A N-for-C substitution in Mo2PtC [P-3m1] (1/9 substitution) was studied in PBEsol, where its DOS near E_F (about ±0.4 eV) equals 0.698 states/eV per atom.

Au3Ag5 (100) [I-4m2] (t_film = 8.1 Å) was studied in HSE06, where its DOS near E_F (about ±0.2 eV) equals 0.270 states/eV per atom.